At the r²SCAN with semicore states level, an In atom (bonded to 6 O at 2.07 to 2.29 Å) (the higher in coupling of 2 such) in amorphous 3:2:1 indium-gallium-zinc oxide (defect-free, quenched sample 5) (remark: such values missed their lab check, which had only other elements; a learned potential made the glass) shows a C_Q(¹¹⁵In) of -237 MHz. At the r2SCAN meta-GGA level, an In atom (bonded to 5 O; 2.85 Å from the defect) at interstitial H (charge +1; as a hydroxyl; nearest metals Zn at 2.4 Å, In at 2.7 Å, In at 2.8 Å, In at 3.0 Å and In at 3.5 Å) in amorphous In-Zn oxide (In:Zn = 5:1) (remark: such values missed their lab check, which had only other elements; a learned potential made the glass; the sign means little, as η is near 1) shows a C_Q(¹¹⁵In) of -215 MHz and an EFG asymmetry parameter η of 0.99. At the LAK on r²SCAN geometries level, an In atom (bonded to 6 O at 2.09 to 2.36 Å) in amorphous In-Ga oxide (In:Ga = 3:1) (defect-free, quenched sample 8) (remark: such values missed their lab check, which had only other elements; a learned potential made the glass) shows a C_Q(¹¹⁵In) of -210 MHz. According to HSE06 on r²SCAN geometries, an In atom (bonded to 5 O; 3.12 Å from the defect) at interstitial H (charge -1; as H on metal; nearest metals Zn at 1.7 Å, In at 1.9 Å, In at 2.7 Å, In at 3.1 Å and In at 3.2 Å) in indium zinc oxide (amorphous, 2 In per 1 Zn) (remark: such values missed their lab check, which had only other elements; a learned potential made the glass; usually not the lowest form at this charge) has a C_Q(¹¹⁵In) of 56 MHz.